Calculated properties

polar o-phase (Pca21) Hf0.5Zr0.5O2(001) with TiC(110) top and bottom contacts shorted together (8 cation planes thick, ordered alloy, rock-salt TiC strained to fit the film, single domain, polarization counted from cubic fluorite, planes counted from the interface that the polarization points away from) was studied in r2SCAN+rVV10 (remark: not checked against measurements; an electrode reconstructed; an interface reacted), where its mean cation Bader charge in cation plane 7 equals 2.64 e and its mean cation Bader charge in cation plane 8 equals 2.40 e. Within r2SCAN+rVV10, a wurtzite-type ZnO(0001) capacitor with N-terminated TiN(111) electrodes at zero bias (8 cation planes thick, rock-salt TiN strained to fit the film, single domain, planes counted from the interface that the polarization points away from) (remark: not checked against measurements; an electrode reconstructed; an interface reacted) is found to have a mean cation Bader charge in cation plane 7 of 1.27 e and a mean cation Bader charge in cation plane 8 of 1.28 e. Within r2SCAN+rVV10, the Mo(110)/w-Al0.67Sc0.33N(0001)/Mo(110) capacitor in short circuit (8 cation planes thick, ordered alloy with zigzag chains of the rarer cation, bcc Mo strained to fit the film, abrupt single-domain model, with W in place of the metal of the electrode's first plane at its top interface, polarized away from the top interface, planes counted from the interface that the polarization points away from) (remark: not checked against measurements) is found to have a mean cation Bader charge in cation plane 7 of 2.22 e and a mean cation Bader charge in cation plane 8 of 2.03 e. Within r2SCAN+rVV10, a shorted capacitor of polar (Pca21) Hf0.5Zr0.5O2 (001) on Ti-ended TiN(111) and under Au(111) (8 cation planes thick, ordered alloy, rock-salt TiN and fcc Au strained to fit the film, abrupt single-domain model, polarization counted from cubic fluorite, polarized away from the top interface, planes counted from the interface that the polarization points away from) (remark: not checked against measurements; the film became distorted at an interface) is found to have a mean cation Bader charge in cation plane 7 of 2.55 e and a mean cation Bader charge in cation plane 8 of 2.01 e. a short-circuited NiAl(110)/wurtzite AlN(0001)/NiAl(110) capacitor (8 cation planes thick, CsCl-type NiAl strained to fit the film, abrupt single-domain model, polarized from bottom to top, with one N moved from the film's outermost layer into the electrode at the top interface, one per 42 Å², neutral cell, planes counted from the interface that the polarization points away from) was studied in r2SCAN+rVV10 (remark: not checked against measurements; the electrode is strained by up to 6.0%), where its mean cation Bader charge in cation plane 7 equals 2.28 e and its mean cation Bader charge in cation plane 8 equals 2.08 e.